When the reaction (O)2SiHCl* + H2O → (O)2SiH(OH)* + HCl (co-reactant's ligand exchange; following O-H* + SiHCl3 → O-SiHCl2* + HCl and then O-H* + O-SiHCl2* → (O)2SiHCl* + HCl; the grafted Si is bonded to two O of the surface) on amorphous SiO2 with a surface OH density of 4.1 nm⁻² (1.45 nm² cell) is calculated with transition-state theory on rev-vdW-DF2//r²SCAN+rVV10 (remark: r2SCAN+rVV10 missed its lab check on barriers; one patch of a glass that a learned potential made; the saddle may be that of another motion), the log10(r/s⁻¹) per free site from the gas at 1 Torr and 100 °C is -3.7, the log10(r/s⁻¹) per free site from the gas at 1 Torr and 200 °C is -2.8, the log10(r/s⁻¹) per free site from the gas at 1 Torr and 300 °C is -2.2, the log10(r/s⁻¹) per free site from the gas at 1 Torr and 400 °C is -1.7, the log10 surface reaction rate constant (s⁻¹, from the adsorbed state, 100 °C) is -0.4 and the log10 surface reaction rate constant (s⁻¹, from the adsorbed state, 200 °C) is 1.8.